Simulation summary

compound & space group & case & functional & remark & result \\
\hline
MnP-type PtGe(100) surface & Pnma, #62 & 11.4 Å slab & r²SCAN & doubtful: it includes the strain energy of another functional's geometry & surface energy per unit area 1.36 J/m^2 \\
Zr₂HfN₃(10-10) surface & P-3m1, #164 & 11.1 Å slab & PBEsol & - & avg. NN distance r_NN 2.164 angstrom; extent of the slab's atomic coordinates along the surface normal 9.795 angstrom; shortest interatomic distance 2.018 angstrom \\